[optB86b-vdW+U] Ti9In3O2 (No. 164), Nb_{Ti} defect (13-fold site), 1 in 18: DOS near EF (about ±0.4 eV) = 0.827 states/eV per atom